Crystal  System  Theory  Remark  Isotropic hyperfine parameter a for ⁴⁷Ti [MHz]
MgO  nearest-neighbor Ti$_{\mathrm{Mg}}$–Vac$_{\mathrm{Mg}}$ pair, charge -2, spin 1, about C2v symmetry, nucleus: Ti with 6 O at 2.09 to 2.21 Å, part of the defect and with the most spin  DD-PBE0 on HSE06 geometries  transition-metal guests' couplings missed their lab check; much of the isotropic part may be the PAW potential's error; the orbital term is left out, and may be large  41.2